Computed values

When A15 Cr3Ge is calculated with WC, the mean density of states in a window of roughly ±0.2 eV centred on EF is 0.746 states/eV per atom. When TiN is calculated with SCAN, the mean density of states in a window of roughly ±0.2 eV centred on EF is 0.395 states/eV per atom and the average Fermi velocity is 7.516 10⁵ m/s. We ran r2SCAN on HfZrTi2N4 (space group C2/m) and found that its mean density of states in a window of roughly ±0.2 eV centred on EF is 0.388 states/eV per atom. When TiMoN (space group I-4m2) (-1% [001] uniaxial strain) is calculated with LDA, the mean density of states in a window of roughly ±0.2 eV centred on EF is 0.502 states/eV per atom, the strain-induced change in total energy is 0.940 meV atom⁻¹ and the σ (uniaxial, tension positive) is -2.632 GPa.